Computed values

Fe2PdAs2 (space group I4/mmm), double counting: fixed, bands: r2scan, kelvin: 600 by r2SCAN+DMFT at 600 K with a fixed double counting, paramagnetic => paramagnet's gap by DMFT 0.0 eV, paramagnet's largest lasting local moment along one axis by DMFT 1.08 μB, largest instantaneous local moment along one axis by DMFT 2.00 μB
Mo4Fe4GeSi3 (space group Pmn21), double counting: fixed, bands: r2scan, kelvin: 600 by r2SCAN+DMFT at 600 K with a fixed double counting, paramagnetic => paramagnet's gap by DMFT 0.0 eV, paramagnet's largest lasting local moment along one axis by DMFT 0.87 μB, largest instantaneous local moment along one axis by DMFT 1.91 μB
rhombohedral NbMn4Ga2C3 (space group R-3m), double counting: fixed, bands: r2scan, kelvin: 600 by r2SCAN+DMFT at 600 K with a fixed double counting, paramagnetic => paramagnet's gap by DMFT 0.0 eV, largest instantaneous local moment along one axis by DMFT 2.37 μB
KVTe2 (space group Cmcm), double counting: fixed, bands: r2scan, kelvin: 600 by r2SCAN+DMFT at 600 K with a fixed double counting, paramagnetic => paramagnet's gap by DMFT 0.0 eV, paramagnet's largest lasting local moment along one axis by DMFT 2.28 μB, largest instantaneous local moment along one axis by DMFT 2.60 μB